Computed values

Calculations on monoclinic SrFe3O13P3 (10-1) (space group P21/m, no. 11) (SrO-terminated, with P beneath, from the bulk band edges) with r2SCAN+U yield an electron affinity of 3.91 eV. With r2SCAN+rVV10, we obtain for tetragonal Sn2CdBeAs4 (space group I-42m, no. 121) a calculated least direct gap with spin-orbit coupling of 0.23 eV. With r2SCAN with HSE06 band edges, we obtain for an aluminum self-interstitial in α-AlF3 (remark: further charges may be stable) a unpaired electrons (charge +3) of 0.00, a unpaired electrons (charge +2) of 1, a unpaired electrons (charge +1) of 0.00 and a unpaired electrons (charge -1) of 0.00. With r2SCAN with HSE06 band edges, we obtain for a cobalt substitutional on gallium in monoclinic Ga2Ag2TeS3 (space group C2, no. 5) a transition level above valence band (0/-1) of 0.78 eV and a transition level below conduction band (0/-1) of 1.14 eV. With DFT-HSE06, we obtain for monoclinic ordered FeSe1.5S0.5 (001) (space group Pm, no. 6) (S-terminated, with Fe beneath, from the bulk band edges) an ionization potential of 5.47 eV. With DFT-r2SCAN, we obtain for a random alloy of Gd0.5Ho0.5TaO4 (space group P2/c) a mixing energy of 1.4 meV/atom, an interaction parameter of 0.035 eV per shared site, a net spin moment without the 4f moments of Ho of 0.00 μB/atom, a density of 9.10 g/cm³ and a volume above Vegard's law of 0.0 %. With DFT-r2SCAN, we obtain for the complex formed by a cadmium substitutional on gallium and a vacancy on the gallium sublattice in zinc-blende GaP (space group F-43m, no. 216) (remark: Cd_Ga–v_Ga(0) can rearrange into a lower defect; the host may rearrange around Cd_Ga–v_Ga(0); Cd_Ga–v_Ga can rearrange into a lower defect) a transition level above valence band (0/-2) of 0.77 eV. Calculations on a sulfur substitutional on oxygen in tetragonal BeO (space group P42/mnm, no. 136) (optimal growth conditions for forming the defect) with r2SCAN with HSE06 band edges yield a formation energy with Fermi level at valence band top (charge +4) of -0.37 eV, a formation energy with Fermi level at valence band top (charge +3) of -0.41 eV, a formation energy with Fermi level at valence band top (charge +2) of 0.64 eV, a formation energy with Fermi level at valence band top (charge +1) of 1.31 eV and a formation energy with Fermi level at valence band top (charge 0) of 3.14 eV. Calculations on orthorhombic Ge2O7S (space group Pmn21, no. 31) with r2SCAN+rVV10 yield a layer spacing in the crystal of 5.63 Å and a shortest contact between layers of 2.91 Å. With r2SCAN+U, we obtain for rhombohedral MnNiF6 (01-12) (space group R-3, no. 148) (F-terminated, with 2 F beneath, from the bulk band edges) an electron affinity of 6.88 eV. Calculations on tetragonal ScGeO (100) (space group P4/nmm, no. 129) (terminated by half a layer of ScGeO, with ScGeO beneath) with DFT-r2SCAN yield a tensile surface stress averaged over directions of 1.0 N/m. With DFT-HSE06, we obtain for the (110) surface of Ag2CuPSe4 (space group I-4) (ending in Se over AgP, from the bulk band edges) an electron affinity of 4.86 eV. Calculations on Li migration by the interstitial mechanism in CaF2 (fluorite-type, charge +1) with RPA+ on r2SCAN's orbitals (remark: this method missed its lab check) yield a migration barrier (in all three dimensions) of 1.25 eV. Calculations on a vacancy on the praseodymium sublattice in tetragonal Pr2O2Te (space group I4/mmm, no. 139) with r2SCAN with HSE06 band edges (remark: further charges may be stable) yield a zero phonon line (electron capture at charge -2) of 1.79 eV. With DFT-HSE06, we obtain for a vacancy on the cesium sublattice in orthorhombic ZnTbCsSe3 (space group Cmcm, no. 63) (remark: further charges may be stable; 4f levels left out) a transition level above valence band (0/-1) of 0.07 eV and a transition level below conduction band (0/-1) of 2.91 eV. With DFT-r2SCAN, we obtain for tetragonal Ru2CaGe2 (001) (space group I4/mmm, no. 139) (Ge-terminated, with 2 Ru beneath and, on the other side, Ca-terminated, with Ge beneath) a mean surface energy of 1.18 J/m² and a mean tensile surface stress averaged over directions of 0.0 N/m. Calculations on monoclinic ordered TiGe0.5Si0.5 (100) (space group P21/m, no. 11) (Ti-terminated, with Ge beneath) with DFT-r2SCAN yield an outer atoms move out from slab middle (Ti) of -0.22 Å. Calculations on tetragonal Ga2GeS (110) (space group I-42d, no. 122) (Ga2GeS-terminated, with Ga2GeS beneath) with DFT-r2SCAN yield a surface energy of 0.66 J/m². Calculations on a chlorine substitutional on selenium in monoclinic GeAsSe (space group C2/m, no. 12) with r2SCAN+rVV10 with HSE06 band edges (remark: further charges may be stable) yield a transition level above valence band (+1/-1) of 0.62 eV and a transition level below conduction band (+1/-1) of 0.46 eV. Calculations on indium on the gallium site in hexagonal GaInO3 (optimal growth conditions for forming the defect) with r2SCAN with HSE06 band edges yield a formation energy with Fermi level in mid gap of 0.52 eV. With r2SCAN with HSE06 band edges, we obtain for a zirconium substitutional on scandium in monoclinic ScSr2SbO6 (space group P21/c, no. 14) a unpaired electrons (charge +1) of 0.00, a unpaired electrons (charge 0) of 1 and a unpaired electrons (charge -1) of 0.00. With r2SCAN+rVV10 with HSE06 band edges, we obtain for a vacancy on the oxygen sublattice in orthorhombic CaHAsO4·H2O (space group Pbcn, no. 60) (8d site (0.11, 0.01, 0.66), growth conditions most favorable to the defect) (remark: further charges may be stable) a formation energy with Fermi level at valence band top (charge +2) of -4.68 eV and a formation energy with Fermi level at valence band top (charge 0) of 1.78 eV. Calculations on monoclinic Mn2Na3SbO6 (10-1) (space group C2/m, no. 12) (O-terminated, with Na3Mn2SbO4 beneath) with r2SCAN+U yield an outer atoms move out from slab middle (O) of -0.12 Å. With r2SCAN+U, we obtain for β-RbMnCl3·2H2O (021) (terminated by Cl0.5H (out of ClH), with half a layer of RbMnClH2O2, 0.5 Cl (out of ClH) and ClH beneath, from the bulk band edges) an ionization potential of 6.29 eV.